First-principles data

When MoOF4 adsorbed on a full inhibitor layer of (dimethylamino)trimethylsilane (bound by SiMe3(NMe2) + H* → SiC3H9* + C2H7N; 2.8 per nm²) on amorphous SiO2 with 4.1 OH per nm² (1.45 nm² cell, gas at 10 Pa) is calculated with transition-state theory on optB88-vdW//r2SCAN+rVV10 (remark: not checked against measurements; one patch of a glass that a learned potential made; the slab has a lower form; with estimated vibrations), the log10(equilibrium coverage) of the molecularly adsorbed species at 400 °C, as a fraction of sites and with reactions neglected is -8.5.
We ran transition-state theory on optB88-vdW//r2SCAN+rVV10 on tricarbonyl(trimethylenemethane)ruthenium adsorbed on a full inhibitor layer of 3-hexyne (bound by hexyne → C6H9* + ½ H2; 3.4 per nm²), less one molecule per cell, on clean W(110) (1.48 nm² cell, gas at 10 Pa) (remark: not checked against measurements; with estimated vibrations) and found that its log10(equilibrium coverage) of the molecularly adsorbed species at 250 °C, as a fraction of sites and with reactions neglected is -5.9.
When MoCl5 adsorbed on a full inhibitor layer of methanesulfonic acid (bound by MeSO3H + NH2* → CH3SO3* + NH3; 3.4 per nm²), less one molecule per cell, on a-Si3N4 surface bearing 4.3 NH2 groups and 4.3 NH groups per nm² (1.16 nm² cell, gas at 10 Pa) is calculated with transition-state theory on r2SCAN+rVV10 (remark: not checked against measurements; one patch of a glass that a learned potential made; the slab has a lower form; with estimated vibrations), the log10(equilibrium coverage) of the molecularly adsorbed species at 400 °C, as a fraction of sites and with reactions neglected is -6.6.
When bis(cyclopentadienyl)ruthenium adsorbed on a full inhibitor layer of bis(dimethylamino)dimethylsilane (bound by SiMe2(NMe2)2 → SiC4H12N* + C2H6N*; 1.1 per nm²), less one molecule per cell, on bare TiN(100) slab (1.78 nm² cell, gas at 10 Pa) is calculated with transition-state theory on r2SCAN+rVV10 (remark: not checked against measurements; with estimated vibrations), the log10(equilibrium coverage) of the molecularly adsorbed species at 250 °C, as a fraction of sites and with reactions neglected is -5.1.
We ran transition-state theory on rev-vdW-DF2//r2SCAN+rVV10 on TiCl4 adsorbed on a full inhibitor layer of bis(dimethylamino)dimethylsilane (bound by SiMe2(NMe2)2 → SiC6H17N2* + ½ H2; 1.9 per nm²), less one molecule per cell, on bare Ru(0001) (1.57 nm² cell, gas at 10 Pa) (remark: not checked against measurements; with estimated vibrations) and found that its log10(equilibrium coverage) of the molecularly adsorbed species at 250 °C, as a fraction of sites and with reactions neglected is 0.0.
When octylphosphonic acid adsorbed on a-Al2O3 (7.2 OH/nm²) (2.22 nm² cell, gas at 10 Pa) is calculated with transition-state theory on rev-vdW-DF2//r2SCAN+rVV10 (remark: not checked against measurements; includes a surface proton's move; one patch of a glass that a learned potential made; the slab has a lower form), the log10(equilibrium coverage) of the molecularly adsorbed species at 250 °C, as a fraction of sites and with reactions neglected is 0.0.